Simulation summary

| formula | space group | functional | result |
|---|---|---|---|
| Cs2MnCl5 | P4/mmm | r²SCAN+U+rVV10 | largest atomic moment 3.77 μB; magnetisation 0.00 T; lead of parallel spins over the best other order -47 meV per magnetic atom |
| Na3Ra2BaP3 | P63/mcm | HSE06 | computed band gap 1.41 eV |
| Y2Ir3PtGa4 | P-4m2 | PBE | formation energy -0.76 eV per atom |
| RbAg2F7 | Pnma | r²SCAN | volume 16.8 Å³ per atom |